We ran HSE on oxygen-vacancy–nitrogen complex near the interface of an amorphous Al2O3 film on amorphous SiO2 (1.2 Å into the amorphous Al2O3 from interface 1) (remark: one site in one model; shallow levels aren't counted; includes a wider rearrangement of the stack) and found that its energetically favored charge state with the Fermi level at the top of the valence band of amorphous Al2O3 is 2 e and its stable charge state at the CBM of amorphous Al2O3 is -1 e.